DFT results

| Crystal | Symmetry | Theory | Result |
|---|---|---|---|
| Cu₅InGe | P4/mmm, No. 123 | DFT (r2SCAN) | mean atoms-in-molecules (AIM) charge on Cu -0.03 e; mean atoms-in-molecules (AIM) charge on In 0.29 e; mean atoms-in-molecules (AIM) charge on Ge -0.14 e |
| LaRuGe₃ | I4mm, No. 107 | DFT (r2SCAN) | mean atoms-in-molecules (AIM) charge on La 1.56 e; mean atoms-in-molecules (AIM) charge on Ru -0.79 e; mean atoms-in-molecules (AIM) charge on Ge -0.26 e |
| RbBiBe₂Cl₈ | R-3, No. 148 | r2SCAN+rVV10 | mean atoms-in-molecules (AIM) charge on Rb 0.89 e; mean atoms-in-molecules (AIM) charge on Bi 1.80 e; mean atoms-in-molecules (AIM) charge on Be 1.72 e; mean atoms-in-molecules (AIM) charge on Cl -0.77 e |
| Sc8FeGa2 | C2/m | DFT (r2SCAN) | mean atoms-in-molecules (AIM) charge on Sc 1.14 e; mean atoms-in-molecules (AIM) charge on Fe -3.73 e; mean atoms-in-molecules (AIM) charge on Ga -2.68 e |
| RbAgCoCl₄ | P2₁/m, No. 11 | r2SCAN+U+rVV10 | mean atoms-in-molecules (AIM) charge on Rb 0.88 e; mean atoms-in-molecules (AIM) charge on Ag 0.61 e; mean atoms-in-molecules (AIM) charge on Co 1.19 e; mean atoms-in-molecules (AIM) charge on Cl -0.67 e |
| ordered W₀.₅Mo₀.₅Rh₃ | P-6m2, No. 187 | DFT (r2SCAN) | mean atoms-in-molecules (AIM) charge on W 1.11 e; mean atoms-in-molecules (AIM) charge on Mo 1.04 e; mean atoms-in-molecules (AIM) charge on Rh -0.36 e |
| V₅Ru₆Ga | Cmmm, No. 65 | DFT (r2SCAN) | mean atoms-in-molecules (AIM) charge on V 1.14 e; mean atoms-in-molecules (AIM) charge on Ru -1.01 e; mean atoms-in-molecules (AIM) charge on Ga 0.35 e |
| C₁₂H₁₁Br₂HgN₃O₂ | P-1, No. 2 | r2SCAN+rVV10 | mean atoms-in-molecules (AIM) charge on Hg 0.74 e; mean atoms-in-molecules (AIM) charge on C 0.43 e; mean atoms-in-molecules (AIM) charge on O -1.19 e; mean atoms-in-molecules (AIM) charge on N -1.31 e; mean atoms-in-molecules (AIM) charge on H 0.12 e; mean atoms-in-molecules (AIM) charge on Br -0.41 e |
| CaAl2Si2O8 | P21 | DFT (r2SCAN) | mean atoms-in-molecules (AIM) charge on Ca 1.67 e; mean atoms-in-molecules (AIM) charge on Al 2.58 e; mean atoms-in-molecules (AIM) charge on Si 3.33 e; mean atoms-in-molecules (AIM) charge on O -1.69 e |
| La₆AuIn | I4/mmm, No. 139 | DFT (r2SCAN) | mean atoms-in-molecules (AIM) charge on La 0.48 e; mean atoms-in-molecules (AIM) charge on Au -1.52 e; mean atoms-in-molecules (AIM) charge on In -1.35 e |
| C₁₄H₁₅N₃O₄S | P-1, No. 2 | r2SCAN+rVV10 | mean atoms-in-molecules (AIM) charge on C 0.27 e; mean atoms-in-molecules (AIM) charge on H 0.13 e; mean atoms-in-molecules (AIM) charge on O -0.85 e; mean atoms-in-molecules (AIM) charge on N -0.74 e; mean atoms-in-molecules (AIM) charge on S -0.03 e |
| SrLa5Se6 | C2/m | r2SCAN+rVV10 | mean atoms-in-molecules (AIM) charge on Sr 1.41 e; mean atoms-in-molecules (AIM) charge on La 1.56 e; mean atoms-in-molecules (AIM) charge on Se -1.53 e |
| BaZn(SeO₄)₂ | R-3, No. 148 | DFT (r2SCAN) | mean atoms-in-molecules (AIM) charge on Ba 1.70 e; mean atoms-in-molecules (AIM) charge on Zn 1.48 e; mean atoms-in-molecules (AIM) charge on Se 2.94 e; mean atoms-in-molecules (AIM) charge on O -1.13 e |
| Rb3La3ZrSe8 | R-3m | r2SCAN+rVV10 | mean atoms-in-molecules (AIM) charge on Rb 0.80 e; mean atoms-in-molecules (AIM) charge on La 1.85 e; mean atoms-in-molecules (AIM) charge on Zr 2.10 e; mean atoms-in-molecules (AIM) charge on Se -1.26 e |
| Sr₄RuO₆ | R-3c, No. 167 | DFT (r2SCAN) | mean atoms-in-molecules (AIM) charge on Sr 1.56 e; mean atoms-in-molecules (AIM) charge on Ru 1.70 e; mean atoms-in-molecules (AIM) charge on O -1.32 e |
| Sr₄Zn | I4/m, No. 87 | DFT (r2SCAN) | mean atoms-in-molecules (AIM) charge on Sr 0.65 e; mean atoms-in-molecules (AIM) charge on Zn -2.58 e |